DFT results

Calculations on an isolated V atom on bare Si(100) with tilted surface dimers in p(2×2) order with rev-vdW-DF2 (remark: the same calculation in r2SCAN+rVV10 missed its lab check on barriers; the adatom is metastable, as it's lower once it enters or rearranges the surface; it lies within the top layers, so is no ordinary adatom; assumes that the spin changes freely along the path; functionals disagree on its spin) yield an adatom migration barrier for hopping in the most favorable direction of 1.404 eV. With r²SCAN+rVV10, we obtain for a single Co atom adsorbed on Ag(110) (remark: this method missed its lab check on barriers; the adatom is metastable, as it's lower once it enters or rearranges the surface) an adatom migration barrier for hopping in the most favorable direction of 0.315 eV, a surface migration energy by the hopping mechanism, second easiest direction of 1.344 eV and an Ea for exchange with a surface atom of 0.282 eV. Calculations on Al/Ru(0001) (single adatom, 1.5% biaxial compression) with DFT-PBEsol (remark: not checked against measurements) yield an adatom migration barrier for hopping in the most favorable direction of 0.154 eV. Calculations on an adsorbed Ti monomer on Ta(110) stretched biaxially by 3% with RPBE (remark: not checked against measurements; functionals disagree on its spin) yield an adatom migration barrier for hopping in the most favorable direction of 0.325 eV. Calculations on an isolated Zr adatom on single-layer MoSe2 with r²SCAN+rVV10 (remark: this method missed its lab check on barriers; the adatom is metastable, as it's lower once it enters or rearranges the surface) yield an adatom migration barrier for hopping in the most favorable direction of 0.529 eV. With r²SCAN+rVV10, we obtain for a single Co adatom on Cu(111) with Sn in a quarter of its top layer (remark: not checked against measurements; the added element's arrangement is assumed) an adatom migration barrier for hopping in the most favorable direction of 0.477 eV. With DFT-PBEsol, we obtain for Ru/Pt(111) (single adatom, 3% biaxial compression) (remark: not checked against measurements) an adatom migration barrier for hopping in the most favorable direction of 0.171 eV. Calculations on a single Sn atom adsorbed on Ir(100) with r²SCAN+rVV10 (remark: this method missed its lab check on barriers) yield an adatom migration barrier for hopping in the most favorable direction of 0.737 eV. Calculations on a single Mn adatom on monolayer MoS2 under 1.5% of biaxial tension with rev-vdW-DF2 (remark: the same calculation in r2SCAN+rVV10 missed its lab check on barriers; assumes that the spin changes freely along the path; functionals disagree on its spin) yield an adatom migration barrier for hopping in the most favorable direction of 0.532 eV. With rev-vdW-DF2, we obtain for O_1 on clean RuAl(110) (remark: the same calculation in r2SCAN+rVV10 missed its lab check on barriers) an adatom migration barrier for hopping in the most favorable direction of 0.680 eV. With DFT-PBEsol, we obtain for a single Rh adatom on monolayer MoTe2 (remark: the same calculation in r2SCAN+rVV10 missed its lab check on barriers) an adatom migration barrier for hopping in the most favorable direction of 1.004 eV. With DFT-PBEsol, we obtain for a single W adatom on Al(111) with Si in a quarter of its top layer (remark: not checked against measurements; the adatom is metastable, as it's lower once it enters or rearranges the surface; it may sink or react before it hops; the added element's arrangement is assumed) an adatom migration barrier for hopping in the most favorable direction of 1.381 eV and an Ea for exchange with a surface atom of 0.137 eV.